First-principles data

r2SCAN+rVV10 run on monoclinic BiP in C2/m finished: plasma frequency = 4.55 eV, rms Fermi velocity = 13.0 ×10⁵ m/s, resistivity times mean free path = 31.6 ×10⁻¹⁶ Ω m², lowest plasma frequency = 0.77 eV, highest plasma frequency = 7.76 eV, resistivity times mean free path along best axis = 10.9 ×10⁻¹⁶ Ω m²